| crystal | space group | method | result |
|---|---|---|---|
| Cs₂SnS₃ | C2/m, no. 12 | r2SCAN+rVV10 | volume 35.7 Å³ per atom |
| CaNiP₂O₇ | P-1, no. 2 | r2SCAN+U | logarithmic volume derivative of the magnetic moment -0.02; bulk modulus (K) 81.3 GPa |
| SrCaZn | P4/mmm, no. 123 | r²SCAN | Sr 4d contribution to N(E_F) in states per eV per Sr atom 0.94; Ca 3d contribution to N(E_F) in states per eV per Ca atom 0.63; Zn 3d contribution to N(E_F) in states per eV per Zn atom 0.006 |
| Al₂Sn₂Se₅ | C2/m, no. 12 | r2SCAN+rVV10 shifted to the HSE06 gap | n at 589 nm along the indicatrix axis 47° from the crystallographic c axis 2.86; index of refraction at 19° to the a-axis for a wavelength of 589 nm 3.87; refractive index along the b axis at 589 nm 4.04 |